Calculated properties

DFT (r2SCAN) run on AlGaAs2 (No. 1), neutral vacancy on the arsenic sublattice (site 4 of 4), 32 atoms per supercell finished: theoretical largest energy gap near the Fermi level = 1.014 eV, theoretical E_gap (HOMO-LUMO) = 0.000 eV
optB88-vdW run on GaLiS2 (No. 122) (remark: doubtful: it includes the strain energy of another functional's geometry) finished: heat of formation = -1.20 eV/atom
DFT (r2SCAN) run on (11-20)-oriented SnGeSi surface (No. 156), H-terminated 6.2 Å slab finished: electron affinity = 3.20 eV
SCAN run on Ag2S (Cmcm), N substituting for S, 1 in 8 (remark: doubtful: it includes the strain energy of another functional's geometry) finished: substitution energy E_sub = 3.24 eV